DFT results

HSE06 hybrid DFT predicts that PbP2S6 (R3) has a theoretical band gap of 1.0 eV.

r2SCAN meta-GGA gives Ta5N6 (P63/mcm) a theoretical band gap of 0.0 eV.

evGW0 predicts that BI3 (P63/m) has a theoretical band gap of 5.0 eV.

HSE06 hybrid DFT predicts that trigonal NaGaP (P-3m1, #164) has a theoretical band gap of 0.0 eV.

HSE06 hybrid DFT gives tetragonal Ba2OTe (P4/nmm, #129) a theoretical band gap of 1.4 eV. When it is measured, the optical gap is 3.0 eV (approximate value).

r2SCAN+rVV10 predicts that trigonal BaCa2P2 (P-3m1, #164) has a theoretical band gap of 1.8 eV.

r2SCAN meta-GGA gives monoclinic Cs2PaF7 (C2/c, #15) a theoretical band gap of 4.6 eV.

r2SCAN+U predicts that monoclinic Fe2P3O10 (P21/m, #11) has a theoretical band gap of 0.5 eV.

HSE06 hybrid DFT gives orthorhombic Rb3AuSn4 (Pmmn, #59) a theoretical band gap of 1.0 eV.

an optimally tuned hybrid with spin-orbit coupling gives triclinic LiBaP3O9·3H2O (P-1, #2) a theoretical band gap of 10.1 eV.

HSE06 hybrid DFT gives trigonal Li2SnF6 (lithium hexafluorostannate) (P-31m, #162) a theoretical band gap of 7.9 eV.

GW (G₀W₀@r2SCAN) gives monoclinic C6O3N6 (P21, #4) a theoretical band gap of 5.3 eV.